According to r2SCAN+rVV10, a surface W atom (bonded to 10 W, and to O and C of the adsorbate; 0.1 Å above the adsorbate-free surface's top heavy atom; one of 5 alike) beside the adsorbed product of the step W(CO)5* → W(CO)4* + CO* (earlier: W(CO)6 dissociates at its bond to CO) on clean W(110) (adsorbate coverage of 0.88 per nm²) (remark: the product may have lower forms) has a shortest W–W bond length of 2.63 Å, a longest W-W bond distance of 3.30 Å, a W–O(ads) bond length of 2.09 Å and a W–C(ads) bond length of 2.28 Å.